DFT results

According to r2SCAN, O6TaTlW [Ima2] has an electron density of states mass of 3.0 m_e, an effective density of conduction states at 300 K of 1.3e+20 per cm³, a distance to the next conduction band of 0.07 eV, a hole mass of 5.8 m_e, a hole density of states mass of 16 m_e and an effective density of valence states at 300 K of 1.5e+21 per cm³.